Computed values

diamond cubic Si, substitutional Fe atom, charge +1, spin 3/2, about Cs symmetry, nucleus: Si with 4 Si at 2.35 to 2.38 Å, 3.92 Å from the atom with the most spin | DFT-HSE06 (remark: not fully relaxed; may be spin-contaminated; not a gapped ground state in this method; sensitive to the k-mesh; the isotropic part lacks core polarization) | ²⁹Si principal hyperfine coupling constant (smallest in magnitude): -5.38 MHz | median-magnitude eigenvalue of A(²⁹Si): -5.53 MHz | largest-magnitude principal component of A(²⁹Si): -7.46 MHz